Computed values

| Compound | Symmetry | Theory | Formation energy [eV atom⁻¹] |
|---|---|---|---|
| Cd30SiSe32 | P-43m | r²SCAN+rVV10 | -0.69 |